[r2SCAN+D4] tetragonal ZnAu2At4 (P-42m), Zn-site Al (AlZn), 1 in 4: calculated max. energy gap near EF = 0.613 eV, calculated electronic gap between occupied and empty levels = 0.000 eV
[r2SCAN+D3(BJ)] Ta4WSe10 (Cm): volume = 22 Å³/atom